DFT results

Compound, Symmetry, Theory, Remark, Result
Li2LaBiSe2S2, "P2/m, #10", r²SCAN, doubtful: the cell and its end members may not have kept one structure, energy of mixing from Li2LaBiSe4 and Li2LaBiS4 in the P2/m structure 20.08 meV/atom
PbCd3S4, "I-42m, #121", SevenNet-0+D3(BJ) (machine-learned potential), -, formation energy -0.61 eV/atom
Mg3Cd2ZnS6, P3m1, LMBJ, -, electron effective mass 0.36 m_e
Sc2AsN, "P4/mmm, #123", LDA, -, density of states within about 0.4 eV of the Fermi level 0.102 states/eV per atom